Computed values

compound  space group  method  remark  result
NbSnBa2O6  P4/mmm  DFT (PBE)  -  formation energy from the elements -2.50 eV/atom
HfSeS  P-3m1  PBE+D3(BJ)  doubtful: the gap is so narrow that the bands may be crossed or inverted  calculated Eg^dir 0.888 eV